Calculated properties

formula, symmetry, system, functional, remark, lowest eigenvalue of the saddle-point elastic dipole tensor relative to the orientation-averaged ground state (positive for lattice expansion) [eV], "middle eigenvalue of ΔP = P_saddle − ⟨P_ground state⟩, with ⟨ ⟩ the average over orientations (positive for lattice expansion) [eV]", largest principal value of the saddle-point elastic dipole tensor relative to the orientationally averaged ground-state dipole tensor (positive for lattice expansion) [eV]
4H-carborundum, "P6₃mc, hexagonal", "selenium–vacancy pair moving on the silicon sublattice, path: the lowest for long-range travel within one plane, charge -2", PBEsol, a rival form or path lies close; not checked against measurements, -2.1, 1.7, 15.1
monoclinic zirconium oxide, "P2₁/c, monoclinic", "interstitial arsenic (Asᵢ) diffusion, path: the lowest for long-range travel within one plane, charge -1", PBEsol, not checked against measurements, 3.6, 13.0, 28.5
elemental silicon (Si), -, "interstitial chromium (Crᵢ) diffusion, path: the lowest for long-range travel, charge +1", r2SCAN, this method missed its lab check, 0.9, 5.1, 5.1
wurtzite ZnO, P63mc, "Na migration by the interstitial mechanism, path: the lowest for long-range travel within one plane, charge +1", HSE06, a rival form or path lies close; not checked against measurements, 1.4, 1.6, 11.3
theta-aluminium oxide, "C2/m, monoclinic", "interstitial hydrogen (Hᵢ) diffusion, path: the lowest for long-range travel along one line, charge -1", HSE06, not checked against measurements, -9.0, 3.7, 10.0
gallium(III) nitride (GaN), -, "interstitial tungsten (Wᵢ) diffusion, path: the lowest for long-range travel within one plane, charge +3", DD-r²SCAN, the supercell may bias an open shell's anisotropy; not checked against measurements, -6.1, 2.7, 8.7
gold (Au), -, "germanium–vacancy pair moving on the gold sublattice, path: the lowest for long-range travel", PBEsol, a rival form or path lies close; this method missed its lab check, 0.5, 0.6, 5.6
diamond-cubic Ge, Fd-3m, "Pt migration by the interstitial mechanism, path: the lowest for long-range travel, charge 0", PBEsol, the same calculation in r2SCAN missed its lab check, -3.6, -3.4, 2.9
indium gallium zinc oxide (InGaZnO₄), "P2/m, monoclinic", "interstitial silver (Agᵢ) diffusion, with its cations ordered, path: the lowest for long-range travel along one line, charge +1", PBEsol, a rival form or path lies close; not checked against measurements, -9.4, -3.0, 3.2
rutile germanium oxide, -, "interstitial boron (Bᵢ) diffusion, path: the lowest for long-range travel along one line, charge +3", HSE06, not checked against measurements, -3.3, -1.9, 10.2
copper (Cu), -, "molybdenum–vacancy pair moving on the copper sublattice, path: the lowest for long-range travel", PBEsol, a rival form or path lies close; this method missed its lab check, -6.7, -0.5, 4.6
CuAu-I ordered InGaAs2, P-4m2, "Ge migration by the interstitial mechanism, an ordered alloy, path: the lowest for long-range travel within one plane, charge +2", HSE06, a rival form or path lies close; not checked against measurements, -4.4, -1.2, 9.2
ruthenium metal (Ru), -, "titanium–vacancy pair moving on the ruthenium sublattice, path: the lowest for long-range travel", RPBE, a rival form or path lies close; the same calculation in PBEsol missed its lab check, -0.7, 0.7, 10.9
zinc-blende SiGe, F-43m, "Cr migration by the interstitial mechanism, an ordered alloy, path: the lowest for long-range travel, charge +1", HSE06, a rival form or path lies close; not checked against measurements, -0.1, 4.1, 4.1
magnesia (MgO), -, "interstitial germanium (Geᵢ) diffusion, path: the lowest for long-range travel, charge +2", HSE06, not checked against measurements, -8.2, 5.9, 13.5
hexagonal La2O3, P-3m1, "F migration by the interstitial mechanism, path: the lowest for long-range travel within one plane, charge -1", PBEsol, not checked against measurements, 5.0, 10.6, 20.9
boron nitride (BN), "F4̄3m, cubic", "interstitial tungsten (Wᵢ) diffusion, path: the lowest for long-range travel, charge +2", r2SCAN, a rival form or path lies close; not checked against measurements, -10.9, -8.0, 4.3
carbon (C), "Fd3̄m, cubic", "interstitial potassium (Kᵢ) diffusion, path: the lowest for long-range travel, charge +1", HSE06, a doubtful electronic state; the same calculation in r2SCAN missed its lab check, -31.8, -26.1, 74.9
β-Ga2O3, C2/m, "Al migration by the vacancy mechanism, path: the lowest for long-range travel along one line, on Ga's site, paired with a vacancy of Ga, charge -3", r2SCAN, depends on the cell's size; a rival form or path lies close; not checked against measurements, -1.8, 12.0, 14.0
monoclinic HfO2, P21/c, "Au migration by the interstitial mechanism, path: the lowest for long-range travel, charge +3", PBEsol, a rival form or path lies close; not checked against measurements, -1.3, 11.9, 17.2
zinc-blende GaAs, F-43m, "O migration by the interstitial mechanism, path: the lowest for long-range travel, charge 0", PBEsol, the same calculation in r2SCAN missed its lab check, -2.4, 1.2, 2.0
cubic scandium(III) oxide, -, "nitrogen–vacancy pair moving on the oxygen sublattice, path: the lowest for long-range travel, charge +1", r2SCAN, a rival form or path lies close; not checked against measurements, -0.6, 3.5, 10.9
α-quartz silicon dioxide, "P3₂21, trigonal", "interstitial aluminum (Alᵢ) diffusion, path: the lowest for long-range travel along one line, charge +3", r2SCAN, a rival form or path lies close; not checked against measurements, -5.0, -1.0, 2.3
anatase titania, -, "interstitial manganese (Mnᵢ) diffusion, path: the lowest for long-range travel, charge +3", HSE06, the supercell may bias an open shell's anisotropy; not checked against measurements, -6.1, 3.1, 5.9